amorphous-phase InGaZnO4, O atom (bonded to 2 In, 1 Ga and 1 Zn; 2.03 Å from the defect) at an O vacancy holding two H (charge +2; as one H on metal and a hydroxyl; the missing O was bonded to 2 Ga and 1 Zn; nearest metals Ga at 2.0 Å, Zn at 2.1 Å, Ga at 2.5 Å, Ga at 3.1 Å and In at 3.4 Å) / DFT (r2SCAN) (remark: such values missed their lab check; a learned potential made the glass; the sign means little, as η is near 1) / ¹⁷O QCC (C_Q): -2.13 MHz / EFG asymmetry parameter η: 0.99